DFT results

DD-r2SCAN run on gallium(III) nitride, yttrium at the gallium position, lowest formation energy configuration for each q (remark: not checked against measurements) finished: minimum principal component of the elastic dipole tensor for q = 0 (positive = expansive) = 11.8 eV, intermediate principal elastic dipole component, charge 0 (sign convention: positive = expansive) = 16.2 eV, maximum eigenvalue of the elastic dipole tensor Pij for q = 0 (positive = expansive) = 16.2 eV